Relaxed structures from a DFT study of the gas-phase protolysis Ni(acac)2 + HI → Ni(acac)I + Hacac; Hacac: acetylacetone (enol), acac: acetylacetonate

They can include metastable forms and fragments. Learned potentials proposed many of the starting structures.

The products' complex (10 C, 15 H, 1 I, 1 Ni and 4 O atoms, triplet), relaxed in ωB97X-D3(BJ):
31
pbc="F F F"
Ni -0.677 2.059 0.314
C 1.307 1.399 -2.17
H 0.808 2.351 -2.418
H 1.854 1.568 -1.23
H 1.999 1.115 -2.974
C 0.251 0.364 -1.942
O -0.568 0.51 -0.989
C 0.152 -0.785 -2.788
H 0.858 -0.907 -3.608
C -0.822 -1.741 -2.594
C -0.97 -2.955 -3.454
H -0.207 -2.987 -4.242
H -1.972 -2.955 -3.911
H -0.894 -3.857 -2.828
O -1.715 -1.667 -1.625
C 2.709 0.892 2.549
H 3.317 0.554 1.695
H 2.847 0.204 3.393
H 3.07 1.893 2.829
C 1.266 1 2.115
O 1.06 1.774 1.125
C 0.281 0.277 2.81
H 0.607 -0.347 3.642
C -1.101 0.33 2.541
C -2.056 -0.458 3.405
H -1.542 -1.042 4.18
H -2.645 -1.132 2.764
H -2.763 0.24 3.879
O -1.645 1.006 1.613
I -1.274 4.122 -0.958
H -1.534 -0.826 -1.121
